First-principles data

an N vacancy with added F near the interface of Si3N4 on Si(001), 0.3 Å into the amorphous Si3N4 from interface 1 by r²SCAN (remark: one site in one model; the defect moves or rebonds away from this site; includes a wider rearrangement of the stack; its depth differs with its charge; not checked against measurements) -> binding energy of F referenced to interstitial F (4.5 Å into the amorphous Si₃N₄), Fermi energy at mid-gap of Si, positive = bound 3.43 eV, Eb (>0 bound) vs. interstitial F at 4.5 Å in a-Si₃N₄, EF = E_CBM(Si) 2.67 eV